Cs2MnCl4 (I4/mmm) | r2SCAN+U+rVV10 | mass per unit volume: 3.51 g/cc | energy above the convex hull of competing phases: -3 meV atom⁻¹
LiBeBO3 (Cc) | DFT (r2SCAN) | mass per unit volume: 2.65 g/cc | energy above the convex hull of competing phases: 20 meV atom⁻¹ | E_coh per atom: 6.03 eV/atom
HfTa4C5 (P63/mmc) | DFT-PBE | mass per unit volume: 13.82 g/cc | energy above the convex hull of competing phases: 24 meV atom⁻¹ | E_coh per atom: 8.48 eV/atom | N(EF): 0.24 per eV per atom
GdPtCu4 (F-43m) | DFT-PBE | mass per unit volume: 11.25 g/cc | energy above the convex hull of competing phases: 27 meV atom⁻¹ | E_coh per atom: 4.26 eV/atom | N(EF): 0.59 per eV per atom
Bi2TeO6 (Cmce) | DFT (r2SCAN) | mass per unit volume: 8.81 g/cc | E_coh per atom: 3.91 eV/atom
EuBi(BO3)2 (R-3) | DFT (r2SCAN) | mass per unit volume: 6.18 g/cc | energy above the convex hull of competing phases: 39 meV atom⁻¹ | E_coh per atom: 5.85 eV/atom
Cs2CaBi3 (P6_3/mmc) | DFT-PBE | mass per unit volume: 6.22 g/cc | energy above the convex hull of competing phases: 38 meV atom⁻¹ | E_coh per atom: 2.31 eV/atom | N(EF): 0.38 per eV per atom
Fe2O(PO4) (I4_1md) | r2SCAN+U | mass per unit volume: 4.11 g/cc; vs measured: Fe2O(PO4) (Pnma): density = 4.18 g/cm³ (single crystal, direct density measurement)
Cs3Mo2I9 (P-3m1) | r2SCAN+rVV10 | mass per unit volume: 5.09 g/cc | energy above the convex hull of competing phases: 52 meV atom⁻¹ | E_coh per atom: 2.93 eV/atom
LuScB4 (P6/mmm) | DFT (r2SCAN) | mass per unit volume: 6.89 g/cc | energy above the convex hull of competing phases: 5 meV atom⁻¹ | E_coh per atom: 6.35 eV/atom | N(EF): 0.27 per eV per atom
Rb2SiS3 (C2/m) | DFT-PBE | mass per unit volume: 2.61 g/cc | energy above the convex hull of competing phases: -291 meV atom⁻¹ | E_coh per atom: 3.69 eV/atom
RbCu4S3 (P4/mmm) | DFT (r2SCAN) | mass per unit volume: 5.04 g/cc | energy above the convex hull of competing phases: 10 meV atom⁻¹ | E_coh per atom: 3.67 eV/atom | N(EF): 0.47 per eV per atom; vs measured: density = 4.975 g/cm³ (tetragonal, X-ray density)
Mn2O(PO4) (C2/c) | r2SCAN+U | mass per unit volume: 3.97 g/cc
K2Ba(O2)2 (Ibam) | DFT (r2SCAN) | mass per unit volume: 3.65 g/cc | energy above the convex hull of competing phases: 43 meV atom⁻¹ | E_coh per atom: 3.68 eV/atom
Cr6NiPt (Pm-3), spin-restricted | DFT (r2SCAN) | mass per unit volume: 9.89 g/cc | E_coh per atom: 3.66 eV/atom | N(EF): 1.48 per eV per atom
LaPdGe3 (I4mm) | DFT (r2SCAN) | mass per unit volume: 7.58 g/cc | energy above the convex hull of competing phases: 2 meV atom⁻¹ | E_coh per atom: 4.64 eV/atom | N(EF): 0.23 per eV per atom